Simulation summary

the second transition state in the aqueous cleavage of the Si-N bond of Si(NH2)(OH)2-N(SiH3)2 (a cluster model of silicon nitride) by F⁻, 3 further explicit waters, etchant at 1 mol/L, associative path; at this point: Si-N breaks by ωB97M-V/SMD//B3LYP-D4 -> WBI of the Si–N bond to the leaving group 0.21, IAO atomic charge at the Si centre 1.88 e, intrinsic atomic orbital (IAO) charge of the departing nitrogen -1.36 e
first transition state in the aqueous cleavage of the Si-N bond of Si(NHSiH3)2(OH)-NHSiH3 (a cluster model of silicon nitride) by H3PO4 with H3O⁺, 3 further explicit waters, etchant at 1 mol/L, its parts already together, associative path; at this point: Si-O forms by ωB97M-V/SMD//B3LYP-D4 -> WBI of the Si–N bond to the leaving group 0.81, IAO atomic charge at the Si centre 1.78 e, intrinsic atomic orbital (IAO) charge of the departing nitrogen -1.16 e, WBI of the forming Si–O bond 0.14